Simulation summary

compound; symmetry; case; method; result
B1 OSr; -; -; r2SCAN; lattice thermal conductivity along the most conductive direction at 600 K (BTE, r2SCAN) 5.91 W m-1 K-1
α-quartz O2Si; -; temperature: 600; r2SCAN; "lattice thermal conductivity along the most conductive direction at 600 K (BTE, r2SCAN) 3.95 W m-1 K-1; isotopically pure average lattice thermal conductivity at 600 K (r2SCAN, BTE) 3.02 W m-1 K-1; Γ_4ph/Γ_total of heat-carrying phonons at 600 K (r2SCAN, BTE) 39.0 %; phonon MFP at 50% of cumulative κL at 600 K from the Boltzmann transport equation with r2SCAN 2.0 nm; aa component of the lattice thermal conductivity tensor at 600 K (BTE with r2SCAN force constants) 2.55 W m-1 K-1; b-axis κl at T = 600 K obtained by solving the BTE with the r²SCAN functional 2.55 W m-1 K-1"
La2Nb2O12SrW; P2_1/c; -; r2SCAN; lattice thermal conductivity along the most conductive direction at 600 K (BTE, r2SCAN) 1.51 W m-1 K-1
andalusite (Al2O5Si); -; temperature: 600; r2SCAN; "lattice thermal conductivity along the most conductive direction at 600 K (BTE, r2SCAN) 7.38 W m-1 K-1; isotopically pure average lattice thermal conductivity at 600 K (r2SCAN, BTE) 5.79 W m-1 K-1; Γ_4ph/Γ_total of heat-carrying phonons at 600 K (r2SCAN, BTE) 10.7 %; phonon MFP at 50% of cumulative κL at 600 K from the Boltzmann transport equation with r2SCAN 20.0 nm; aa component of the lattice thermal conductivity tensor at 600 K (BTE with r2SCAN force constants) 3.90 W m-1 K-1; b-axis κl at T = 600 K obtained by solving the BTE with the r²SCAN functional 6.01 W m-1 K-1"
monoclinic Al2O4Sr; -; temperature: 600; r2SCAN; "lattice thermal conductivity along the most conductive direction at 600 K (BTE, r2SCAN) 1.96 W m-1 K-1; isotopically pure average lattice thermal conductivity at 600 K (r2SCAN, BTE) 1.86 W m-1 K-1; Γ_4ph/Γ_total of heat-carrying phonons at 600 K (r2SCAN, BTE) 17.0 %; phonon MFP at 50% of cumulative κL at 600 K from the Boltzmann transport equation with r2SCAN 11.5 nm; aa component of the lattice thermal conductivity tensor at 600 K (BTE with r2SCAN force constants) 1.95 W m-1 K-1; b-axis κl at T = 600 K obtained by solving the BTE with the r²SCAN functional 1.71 W m-1 K-1"
kappa-Al2O3; -; -; r2SCAN; lattice thermal conductivity along the most conductive direction at 600 K (BTE, r2SCAN) 5.85 W m-1 K-1
Al6Ba6Ca2O18Sr; R-3m; temperature: 600; r2SCAN; "lattice thermal conductivity along the most conductive direction at 600 K (BTE, r2SCAN) 1.19 W m-1 K-1; isotopically pure average lattice thermal conductivity at 600 K (r2SCAN, BTE) 1.16 W m-1 K-1; Γ_4ph/Γ_total of heat-carrying phonons at 600 K (r2SCAN, BTE) 20.0 %; phonon MFP at 50% of cumulative κL at 600 K from the Boltzmann transport equation with r2SCAN 9.9 nm; aa component of the lattice thermal conductivity tensor at 600 K (BTE with r2SCAN force constants) 1.19 W m-1 K-1; b-axis κl at T = 600 K obtained by solving the BTE with the r²SCAN functional 1.19 W m-1 K-1"